Within MACE-MPA-0 (machine-learned potential), Ce substituting for La in LaRu$_4$B$_4$ (P4$_2$/n) (1 in 4) is found to have a substitution energy of -0.12 eV.
Na substituting for Sr in RaSrBr$_4$ (R$\bar{3}$m) (1 in 4) was studied in PBEsol, where its substitution energy equals 4.32 eV.
B substituting for C in Ti2TlC (P63/mmc) (1 in 8) was studied in r2SCAN, where its substitution energy equals 1.26 eV.
Se substituting for S in WC-type HfS (1 in 18) was studied in HSE06 (remark: doubtful: it includes the strain energy of another functional's geometry), where its substitution energy equals 0.80 eV.
Br substituting for Se in Cs$_2$Pt$_3$Se$_4$ (Fmmm) (1 in 16) was studied in PBEsol, where its substitution energy equals 1.18 eV.
Mg substituting for Na (next to 3 As, 1 Li and 2 Na) in Cs$_2$Na$_3$LiAs$_2$ (Pm) (1 in 12) was studied in HSE06, where its substitution energy equals 0.32 eV.
Cd substituting for Ga (6-fold site) in Ga$_2$GeO$_5$ (Pnnm) (1 in 8) was studied in r2SCAN, where its substitution energy equals 4.02 eV.
Within r2SCAN, Ru substituting for Ge (next to 3 Co and 6 Ti) in TiCoGe (P31m) (1 in 9) (remark: doubtful: the reference from which the result counts may be unsound) is found to have a substitution energy of 1.42 eV.
Ca substituting for vanadium in B2 VRu (Pm$\bar{3}$m) (1 in 16) was studied in PET-OMat-S (machine-learned potential), where its substitution energy equals 1.43 eV.
Ti substituting for Si in B20 NiSi (P2$_1$3) (1 in 16) was studied in r2SCAN, where its substitution energy equals -0.93 eV.
Within SevenNet-0+D3(BJ) (machine-learned potential), S substituting for O (2-fold site) in ZnP2O4H4 (Pmma) (1 in 16) is found to have a substitution energy of 2.70 eV.
Within LDA, Ag substituting for In in rock-salt InAs (Fm-3m) (1 in 16) (remark: doubtful: it includes the strain energy of another functional's geometry) is found to have a substitution energy of 0.86 eV.
Within LDA, Cl substituting for Se (site 1 of 2) in MgScSe2 (R3m) (1 in 14) (remark: doubtful: it includes the strain energy of another functional's geometry) is found to have a substitution energy of 0.18 eV.
Within SCAN+rVV10, P substituting for As (site 1 of 2) in Sc$_8$GeAs$_5$ (I$\bar{4}$) (1 in 10) (remark: doubtful: it includes the strain energy of another functional's geometry) is found to have a substitution energy of -0.29 eV.
Within PBEsol, V substituting for Hf (site 1 of 3) in ScHf5C6 (C2/m) (1 in 20) is found to have a substitution energy of 1.39 eV.
Within MACE-MPA-0 (machine-learned potential), In substituting for Ir (site 2 of 2) in Zr$_2$CrIr$_2$CuAl$_2$ (P$\bar{4}$m2) (1 in 8) is found to have a substitution energy of 2.44 eV.